Simulation summary

crystal & space group & case & theory & remark & result & experiment \\
\hline
LuCu3O6 & C2/m & - & r²SCAN+U+rVV10 & - & average volume per atom 11.5 Å³/atom & - \\
trigonal Pt₂Re & P3̄m1 & - & r2SCAN & - & calculated band gap 0.00 eV & - \\
tetragonal Ge₅S₈Te₂ & I4̄ & - & r2SCAN & - & B0 22 GPa & - \\
tetragonal CuPS₄Zn & I4̄ & (100) surface plane & r2SCAN & - & VBM depth below vacuum 5.97 eV & - \\
monoclinic AlO₈Ti₃ & C2/m & - & r²SCAN+U & the magnetic order is undecided & net spin moment 0.08 μB/atom & - \\
tetragonal HfLi₂NiO₄ & P4₁22 & (110) surface plane & r²SCAN+U & - & VBM depth below vacuum 5.36 eV & - \\
triclinic CsLi₂O₄TiTl & P1 & - & r²SCAN+rVV10 & - & average volume per atom 16.3 Å³/atom & - \\
hexagonal AgTe₂Tm₆ & P6̄2m & - & r2SCAN & 4f moments left out & net spin moment 0.00 μB/atom & - \\
(NH4)2C4O4 & C2/m & B on C's site & the study of a defect (r²SCAN+rVV10, against HSE06's band edges) & - & defect formation energy E_f (EF at midgap, most favorable chemical potentials) 2.33 eV & - \\
monoclinic BiPtTe & P2₁/m & - & r²SCAN+D4 & - & mass density 11.28 g/cc; energy above the convex hull of competing phases 29 meV/atom; density of states at the Fermi level 0.44 per eV per atom & BiPtTe (maslovite, Pa-3): density 11.81 g/cm³ (calculated from X-ray cell) \\
Ba3Ho2O5Cl2 & I4/mmm & - & r2SCAN & - & average volume per atom 20.1 Å³/atom & - \\
monoclinic CrNa₆O₈ & P2₁/m & - & r2SCAN & - & average volume per atom 13.8 Å³/atom & - \\